Computed values

According to r2SCAN+rVV10, RuO4 adsorbed on a full inhibitor layer of HCOOH (bound by HCOOH + OH* → CHO2* + H2O; 4.1 per nm²) on amorphous SiO2 with 4.1 OH per nm² (1.45 nm² cell) (remark: one patch of a glass that a learned potential made; the slab has a lower form) has a closest Ru···O contact, Ru of the molecule to O of an inhibitor of 3.02 Å, a height of the precursor Ru atom above the topmost heavy atom of the undisturbed layer of -2.6 Å and a total Bader charge of the adsorbed molecule of -0.04 e.